First-principles data

With DFT (r2SCAN), we obtain for trigonal Y3Mg50Zr intermetallic (#156) a bulk modulus of 39 GPa. With r²SCAN+rVV10, we obtain for trigonal Cu2KPSe4 (#152) a bulk modulus of 48 GPa. Calculations on Rb6Cu3MnTa2Se4S8 (Fddd) with DFT (r2SCAN) yield a bulk modulus of 20 GPa. With DFT (r2SCAN), we obtain for Ca2MgGeS4 (P3m1) a bulk modulus of 57 GPa.